First-principles data

When MgZnO$_{2}$ (Pmc21) with 6.25% of the Mg sites occupied by W (1.3×10²¹ cm⁻³) (ordered alloy host, neutral dopants in a periodic supercell, lattice fixed at undoped r2SCAN values, C$_{s}$ site, without spin-orbit coupling) is calculated with r2SCAN (remark: not checked against measurements; another form is close in energy, and other methods may prefer it), the W d-band center (minority spin, in the conduction band) relative to the valence band maximum is 4.96 eV, the lowest energy of the minority-spin W d-like level lying in the conduction band, measured from the valence-band maximum is 4.46 eV, the top of the minority-spin W d-derived conduction-band states, measured from the valence band maximum is 5.67 eV, the occupation of the minority-spin W d state in the CB is 0.0 % and the W projection of the minority-spin W d-like band in the CB is 55 %.